[DD-r²SCAN] beta-Ga2O3, (S(O)–V(Ga)) defect complex, occupying the Ga(4 O, mean 1.84 Å) and O(4 Ga, mean 2.01 Å) sites, net magnetization 1 μB in charge state +2 and 0 μB in charge state +1, metastable configuration in charge states +2 and +1 (remark: it has rearranged away from the named sites; one charge is never the lowest (negative U); the same atoms are lower as another defect; such barriers missed their lab check, and real ones can be far lower): classical activation energy for electron capture at charge +2, from the CC diagram = 0.51 eV, ΔE_b for e⁻ capture (Marcus), initial charge state +2 = 0.59 eV
[HSE] anatase TiO2, point defect N(O), spin state with total moment 1 μB for defect charge +6 and 0 μB for defect charge +5, metastable form of the defect at charge +6 (remark: it has rearranged away from the named sites; one charge is never the lowest (negative U); an unsure charge correction; the carrier changes its orbital on the way; the host also self-traps holes; such barriers missed their lab check, and real ones can be far lower): classical hole capture barrier at charge +5 from the configuration coordinate diagram = 0.13 eV
[r²SCAN] o-HfO2 (Pca21), point defect In(Hf), total magnetic moment 2 μB for q = +1 and 1 μB for q = 0 (remark: the same atoms are lower as another defect; one charge would lose its carrier to a band; from an extrapolated curve; such barriers missed their lab check, and real ones can be far lower): classical hole capture barrier at charge 0 from the configuration coordinate diagram = 0.22 eV, E_b (Marcus), hole capture, q = 0 = 0.23 eV
[DD-r²SCAN] bixbyite In2O3 (Ia-3), point defect Se(O), total magnetic moment 1 μB for q = +1 and 0 μB for q = 0 (remark: one charge is never the lowest (negative U); such barriers missed their lab check, and real ones can be far lower): classical activation energy for electron capture at charge +1, from the CC diagram = 0.02 eV, ΔE_b for e⁻ capture (Marcus), initial charge state +1 = 0.07 eV